Computed values

Within r²SCAN on a learned potential's paths, scandium vacancy diffusion in ordered Sc0.25Ga0.75N (Cm) (ion charge: 3, path: the easiest) is found to have an activation barrier for hopping of 0.96 eV.

Mo and Zr on each other's sites in κ-Zr9Mo4Ni (charge: 0) was studied in r2SCAN, where its ΔE for site exchange of a nearby atom pair equals 1.52 eV.

Within r²SCAN+U, the (010) surface of SmCoO3 (Pnma) (ending in half a plane of Co over O, from the bulk band edges) (remark: 4f levels left out) is found to have a VBM depth below vacuum of 6.35 eV.

A (31-42) slab of NiSc7Cl12 (R-3) (terminated by Sc over NiSc5Cl12, from the bulk band edges) was studied in HSE06, where its VBM depth below vacuum equals 3.84 eV.

An Y_Al-Zn_Al pair in α-aluminum oxide was studied in HSE06, where its association energy ((Y_Al-Zn_Al)²⁺ from Y_Al⁺ + Zn_Al⁺, positive if bound) equals 0.13 eV, its association energy ((Y_Al-Zn_Al)⁺ from Y_Al⁰ + Zn_Al⁺, positive if bound) equals 0.43 eV, its association energy ((Y_Al-Zn_Al)⁰ from Y_Al⁰ + Zn_Al⁰, positive if bound) equals 0.32 eV and its association energy ((Y_Al-Zn_Al)⁻ from Y_Al⁰ + Zn_Al⁻, positive if bound) equals 0.08 eV.

A N_O-Sc_Hf pair in m-hafnia was studied in r2SCAN (remark: the host may rearrange around N_O(+3)), where its association energy ((N_O-Sc_Hf)²⁺ from N_O³⁺ + Sc_Hf⁻, positive if bound) equals 1.30 eV.

Within r²SCAN with HSE06 band edges, Co_Zr in Mg6ZrO8 (Fm-3m) (growth conditions giving the lowest defect formation energy) (remark: The perfect crystal gains by a distortion that a defect or a carrier set off in another calculation, so it is probably unstable at 0 K, and these numbers are for the undistorted form; Its formation energy is below zero at every Fermi level, so either the crystal takes up this defect in bulk, or a competing phase that would limit it isn't listed) is found to have a formation energy E_f of the defect with charge +1 for a Fermi level at the top of the valence band of -2.61 eV, a formation energy E_f of the defect with charge 0 for a Fermi level at the top of the valence band of -1.62 eV, a formation energy E_f of the defect with charge -1 for a Fermi level at the top of the valence band of 0.89 eV, a formation energy E_f of the defect with charge -2 for a Fermi level at the top of the valence band of 6.00 eV and a formation energy E_f of the defect with charge -3 for a Fermi level at the top of the valence band of 12.47 eV.

Within r2SCAN, a neutral O vacancy in Bi2(CO3)3 (I213) (site 24c at 0.0 0.13 0.27, O-rich) is found to have an E_f of 3.84 eV.